Simulation summary

PBE run on In4P2AsSb (Cm, #8) finished: volume = 29.6 Å³/atom
PBE run on Pb2ZrTiO6 (lead zirconate titanate 50/50) (P4/mmm, #123) finished: volume = 13.8 Å³/atom
PBE run on Pt2Pd4GeSi2 (Amm2, #38), -0.8% uniaxial strain parallel to [001] finished: volume = 15.0 Å³/atom
PBE run on K2ClBr (P4/mmm), at 3 GPa finished: volume = 30.4 Å³/atom